First-principles data

Ba2ReO5 [Pnma, orthorhombic]; r2SCAN; net magnetic moment 0.0 μB/atom
PtZn4 [Cmcm, orthorhombic]; r2SCAN; net magnetic moment 0.0 μB/atom
BiCu2O4 [P2/m, monoclinic]; r²SCAN+U; net magnetic moment 0.0 μB/atom
Fe3Al2Si3 [P-1, triclinic]; r2SCAN; net magnetic moment 0.0 μB/atom
LiCoO2 [Pnma, orthorhombic]; r2SCAN; net magnetic moment 0.0 μB/atom
LaNb3O6 [P6_3/mcm, hexagonal]; HSE06; net magnetic moment 0.0 μB/atom
K2NiF5 [P2_12_12_1, orthorhombic]; r²SCAN+U (remark: the magnetic order is undecided); net magnetic moment 0.0 μB/atom
ZnSc2O4 [Fd-3m, cubic]; r2SCAN; net magnetic moment 0.0 μB/atom
LuScTe2Se2 [C2/c, monoclinic]; r2SCAN; net magnetic moment 0.0 μB/atom
Mg3GaN3 [R3m, rhombohedral]; r2SCAN; net magnetic moment 0.0 μB/atom
Cs5NiO4 [Pbca, orthorhombic]; r²SCAN+U (remark: the magnetic order is undecided); net magnetic moment 0.3 μB/atom
Ni4CoGeO8 [F-43m, cubic]; r²SCAN+U; net magnetic moment 0.2 μB/atom
RuTeS [P2_13, cubic]; r²SCAN+rVV10; net magnetic moment 0.0 μB/atom
CaNi2(VO)2(PO4)4 [Pmc21]; r²SCAN+U (remark: the magnetic order is undecided); net magnetic moment 0.1 μB/atom
Cd3In [Cmcm]; r²SCAN+rVV10; net magnetic moment 0.0 μB/atom
GeAs2Te4 [C2/m, monoclinic]; r²SCAN+rVV10; net magnetic moment 0.0 μB/atom
AgRhS2 [P3m1, trigonal]; r²SCAN+rVV10; net magnetic moment 0.0 μB/atom
KLiHfO3 [Cmcm, orthorhombic]; r²SCANh; net magnetic moment 0.0 μB/atom
MgMoB4 [P6/mmm, hexagonal]; r2SCAN; net magnetic moment 0.0 μB/atom
Lu3ScO6 [Ia-3]; r2SCAN; net magnetic moment 0.0 μB/atom
LaAsO [Cmcm]; r2SCAN; net magnetic moment 0.0 μB/atom
CaWO4 [I41/a]; r²SCAN0; net magnetic moment 0.0 μB/atom
Ta6Si2O11 [P-3m1, trigonal]; r2SCAN; net magnetic moment 0.0 μB/atom
LiSbO3 [R-3]; r2SCAN; net magnetic moment 0.0 μB/atom